Compound; Symmetry; Method; Reflectivity at 450 nm [%]; Reflectivity at 550 nm [%]; Reflectivity at 633 nm [%]; Reflectivity at 650 nm [%]
Nb2PdTe6; C2/m; r²SCAN+rVV10; 41; 41; 44; 44
ScMgRhPd; F-43m; r2SCAN; 42; 54; 61; 63
V6SnSi; Pm-3; r2SCAN; 56; 56; 62; 62
YRhZn11; C2/m; r2SCAN; 54; 56; 64; 65
Zr2ZnAl3; P63/mmc; r2SCAN; 52; 53; 55; 55
HfTi3As2; I4mm; r2SCAN; 46; 50; 54; 55
Ta3C2; P-3m1; r2SCAN; 51; 50; 52; 52
YNi4Rh; Cmmm; r2SCAN; 59; 62; 64; 64
Sr3In11; Immm; r2SCAN; 68; 67; 64; 64
LaMgAg2; Amm2; r2SCAN; 52; 57; 64; 65
SrYGa2; P4/mmm; r2SCAN; 60; 62; 59; 59
BaSrNiZn; R3m; r²SCAN+rVV10; 52; 57; 60; 60
Ni2RhPdSi2; P4mm; r2SCAN; 50; 51; 53; 53
CoAuTe2; R-3m; r2SCAN; 38; 41; 43; 43
Pd5PtIn6; Cmmm; r2SCAN; 43; 44; 49; 54
Sc4InAlN2; P-6m2; r2SCAN; 44; 49; 47; 47